crystal; case; functional; remark; result
wurtzite AlN with Yb on 8.33% of the cation sites; stress-free, one quasi-random Al44Yb4N48 cell, uniform polarization reversal through the layered hexagonal structure; HSE06 on r2SCAN+rVV10 geometries; 4f levels left out; calculated band gap (at the transition state) 4.16 eV
polar orthorhombic (Pca21) ZrO2 with Mg on 3.12% of the cation sites and compensating vacancies on 1.56% of the O sites; (111) film at -3% biaxial strain, one quasi-random Zr31MgO63 cell, lowest unconstrained path found for polarization reversal in 32 formula units; HSE06 on r2SCAN+rVV10 geometries; -; calculated band gap (at the transition state) 5.22 eV
In,Nb:HfO2, orthorhombic Pbcn, 6.25% In + 6.25% Nb on cation sites; unstressed, disorder represented by a single Hf28In2Nb2O64 quasirandom cell; DFT-r2SCAN; not checked against measurements; calculated band gap (counting any defect levels) 4.06 eV
antipolar Pbca-ZrO2 with 6.25% of the host cations replaced by titanium; lattice-matched to the polar phase's (001) plane under 0% biaxial strain, own minimum-energy orientation, cation disorder from a single Zr30Ti2O64 SQS; HSE06 on r2SCAN+rVV10 geometries; not checked against measurements; calculated band gap (counting any defect levels) 4.66 eV
P21/c ZrO2 with 6.25% of the cations replaced by Ce; lattice-matched to the polar phase's (111) plane under +2% biaxial strain, own minimum-energy orientation, cation disorder from a single Zr30Ce2O64 SQS; DFT-r2SCAN; not checked against measurements; calculated band gap (counting any defect levels) 2.58 eV
layered hexagonal GaN doped with 4.17 cat% In, held flat; unstressed, disorder represented by a single Ga46In2N48 quasirandom cell; HSE06 on r2SCAN+rVV10 geometries; this method missed its lab check; calculated band gap (counting any defect levels) 2.63 eV
polar orthorhombic (Pca21) HfO2 with Mg on 3.12% of the cation sites and compensating vacancies on 1.56% of the O sites; (111) film at +3% biaxial strain, one quasi-random Hf31MgO63 cell; DFT-r2SCAN; not checked against measurements; calculated band gap (counting any defect levels) 4.34 eV
anatase TiO2 with 2 Lu for Ti and 1 O vacancy in 8 formula units; lowest arrangement found, stress-free, space group P1; DD-PBE0 on r2SCAN+rVV10 geometries; "not checked against measurements; the anatase cell is probably only metastable; the anatase cell is partly reconstructed; 4f levels left out"; calculated band gap 4.69 eV
zincblende GaN with 18.8% Ti and 6.25% charge-compensating vacancies on the cation sublattice; unstressed, disorder represented by a single Ga36Ti9N48 quasirandom cell; HSE06 on r2SCAN+rVV10 geometries; this method missed its lab check; calculated band gap (counting any defect levels) 2.65 eV
antipolar orthorhombic (Pbca) ZrO2 with Sc on 6.25% of the cation sites and Ta on 6.25% of the cation sites; stress-free, one quasi-random Zr28Sc2Ta2O64 cell; DFT-r2SCAN; not checked against measurements; calculated band gap (counting any defect levels) 4.11 eV
α-PbO2-structured TiO2 with 1 Be replacing Ti and 1 vacant O site for every 8 formula units; energetically preferred among sampled configurations, mechanically free, P1 structure; HSE06 on r2SCAN+rVV10 geometries; "not checked against measurements; the α-PbO2-type cell is partly reconstructed; the α-PbO2-type cell's phonons weren't tested"; calculated band gap 4.28 eV
180° polarization domain wall on the (100) plane of orthorhombic ZrO2 (space group No. 29, Pca2_1); tetragonal pattern unchanged across the wall, polar layers staggered by half a cell, nonpolar axes a and b strained by +1.5% and 0%, respectively; r2SCAN+rVV10; not checked against measurements; "calculated band gap (of a single domain, on the supercell's k-mesh) 4.37 eV; calculated band gap (with the walls, on the supercell's k-mesh) 4.42 eV; valence band maximum relative to that of a single domain -0.01 eV; E_c − E_c(single domain) 0.04 eV"
tetragonal (P42/nmc) HfO2 with Sr on 3.12% of the cation sites and compensating vacancies on 1.56% of the O sites; clamped to the polar phase's (111) plane at +1% biaxial strain, in its own lowest orientation, one quasi-random Hf31SrO63 cell; HSE06 on r2SCAN+rVV10 geometries; "not checked against measurements; the tetragonal cell is distorted, and is tetragonal only on average"; calculated band gap (counting any defect levels) 5.95 eV
stack of α-In2Se3 (fourfold side up), α-In2Se3 (fourfold side down) and α-In2Se3 (fourfold side down) (bottom to top) in AcBbA BaAcB AbBcA stacking; stacking sequence read from the bottom up, capital letters denote anions; rev-vdW-DF2; "not checked against measurements; rough, as the gap is nearly or fully closed; a negative gap means that bands overlap"; calculated band gap -0.08 eV
wurtzite AlN with La on 16.7% of the cation sites; (0001) film at -1% biaxial strain, one quasi-random Al40La8N48 cell, lowest unconstrained path found for polarization reversal in 48 formula units; HSE06 on r2SCAN+rVV10 geometries; -; calculated band gap (at the transition state) 3.49 eV
a (110) superlattice of rutile TiO2 and GeO2; 1 and 3 cation planes in turn, stress-free, space group Pmmm; r2SCAN+rVV10; not checked against measurements; calculated band gap 2.00 eV
a (110) superlattice of rutile TiO2 and HfO2; 2 and 1 cation planes in turn, stress-free, space group P-1; HSE06 on r2SCAN+rVV10 geometries; "not checked against measurements; the rutile cell can't hold a distortion that may lower it"; calculated band gap 3.80 eV
Gd-substituted AlN in the zinc blende structure, with a Gd cation site fraction of 4.17%; unstressed, disorder represented by a single Al46Gd2N48 quasirandom cell; DFT (LDA); "the same calculation in HSE06 missed its lab check; 4f levels left out"; calculated band gap (counting any defect levels) 3.01 eV
Pca2₁ ZrO2 with 3.12% Ba on cation sites, compensated by vacancies on 1.56% of O sites; (001)-oriented film at -2% biaxial strain, single Zr31BaO63 special quasirandom structure; HSE06 on r2SCAN+rVV10 geometries; not checked against measurements; calculated band gap (counting any defect levels) 5.35 eV
Ce-substituted rutile TiO2 (4 Ce_Ti per 8-f.u. cell); SG P1, 1 SQS cell, unstressed; DD-PBE0 on r2SCAN+rVV10 geometries; "not checked against measurements; the rutile cell is partly reconstructed"; calculated band gap 2.95 eV
wurtzite-structure AlN with 25% of its cation sites occupied by Sc; (0001)-oriented film at -3% biaxial strain, single Al36Sc12N48 special quasirandom structure; r2SCAN+rVV10; the same calculation in HSE06 missed its lab check; calculated band gap (counting any defect levels) 4.04 eV
perovskite (SrTiO3)_8 containing 4 Sr-site Y and 4 Ti-site Al; SG P1, 1 SQS cell, unstressed; HSE06 on r2SCAN+rVV10 geometries; not checked against measurements; calculated band gap 4.16 eV
wurtzite-structure AlN with 8.33% of its cation sites occupied by In; unstressed, disorder represented by a single Al44In4N48 quasirandom cell; HSE06 on r2SCAN+rVV10 geometries; this method missed its lab check; calculated band gap (counting any defect levels) 4.79 eV
anatase TiO2 with 1 Zn for Ti and 1 W for Ti in 8 formula units; lowest arrangement found, stress-free, space group P-42m; DFT (LDA); not checked against measurements; calculated band gap 2.16 eV
Ti:HfO2 in the non-polar Pbcn phase, 12.5% Ti on cation sites; unstressed, disorder represented by a single Hf28Ti4O64 quasirandom cell; r2SCAN+rVV10; not checked against measurements; calculated band gap (counting any defect levels) 3.75 eV
ZnS in the wurtzite structure; variable-cell relaxation to zero stress; r2SCAN+rVV10; the same calculation in HSE06 missed its lab check; calculated band gap 2.78 eV
Pca2₁ ZrO2 with 6.25% La on cation sites, compensated by vacancies on 1.56% of O sites; (001)-oriented film at 0% biaxial strain, single Zr30La2O63 special quasirandom structure; HSE06 on r2SCAN+rVV10 geometries; not checked against measurements; calculated band gap (counting any defect levels) 4.90 eV
Al,Gd-codoped m-ZrO2 (P21/c), 3.12% Al and 3.12% Gd per cation site, compensating V_O on 1.56% of O sites; unstressed, disorder represented by a single Zr30AlGdO63 quasirandom cell; DFT-PBEsol; "not checked against measurements; 4f levels left out"; calculated band gap (counting any defect levels) 3.67 eV
monoclinic P21/c Hf0.5Zr0.5O2 with 6.25% cation-site Ga doping and 1.56% of O sites vacant for charge compensation; lattice-matched to the polar phase's (111) plane under +3% biaxial strain, own minimum-energy orientation, cation disorder from a single Hf15Zr15Ga2O63 SQS; HSE06 on r2SCAN+rVV10 geometries; not checked against measurements; calculated band gap (counting any defect levels) 5.40 eV
180° polarization domain wall on the (010) plane of orthorhombic Hf0.5Zr0.5O2 (space group No. 29, Pca2_1); with the tetragonal pattern reversed and the polar layers in register, which is locally Pbca, cations ordered in planes that alternate along a; HSE06 on r2SCAN+rVV10 geometries; not checked against measurements; "calculated band gap (of a single domain, on the supercell's k-mesh) 5.74 eV; calculated band gap (with the walls, on the supercell's k-mesh) 5.64 eV; valence band maximum relative to that of a single domain -0.01 eV; E_c − E_c(single domain) -0.12 eV"
Pca2₁ ZrO2 with 12.5% B on cation sites, compensated by vacancies on 3.12% of O sites; stress-free, one Zr28B4O62 SQS, most favourable unconstrained ferroelectric reversal path identified in a cell of 32 f.u.; HSE06 on r2SCAN+rVV10 geometries; "the polar phase is strongly distorted; the saddle is unconfirmed"; calculated band gap (at the transition state) 5.29 eV
wurtzite AlN with Be on 25% of the cation sites and Ge on 25% of the cation sites; stress-free, one quasi-random Al24Be12Ge12N48 cell; DFT-HSE06; this method missed its lab check; calculated band gap (counting any defect levels) 4.14 eV